According to r2SCAN, Zn4FeZr in No. 216 has a mean spins by Hirshfeld partitioning (Fe) of 2.47 μB.
According to r2SCAN+rVV10, Os2Ca2I in No. 194 has a quadrupole coupling size (Os) of 180 MHz and a highest NQR line (Os) of 90.2 MHz.
According to G0W0@PBE, CuLa3GeSe7 in No. 173 (on the r2SCAN+rVV10 structure) has a calculated least direct gap of 2.32 eV. In experiments on CuLa3GeSe7 (P63), the band gap is 2.0 eV (hexagonal, approximate value).
At the r2SCAN+U shifted to the HSE06 gap level, La2MgFeO6 in C2/m shows an efficiency of an ideal solar cell 0.5 μm thick by direct absorption of 11.5 %.